First-principles data

Compound & Symmetry & Method & Result \\
\hline
V2Te4O13 & P21/c & r2SCAN+D4 & cell volume per atom 15 Å3/atom \\
N$_{2}$NbZn & R3m & r2SCAN & cell volume per atom 11 Å3/atom \\
indium(III) chloride (InCl$_{3}$) & P6$_{3}$/mcm & r2SCAN+rVV10 & cell volume per atom 27 Å3/atom \\
Al$_{4}$Br$_{12}$Rb$_{3}$Sb & I23 & HSE06 & calculated smallest direct band-gap energy E$_{g}$,dir 4.66 eV \\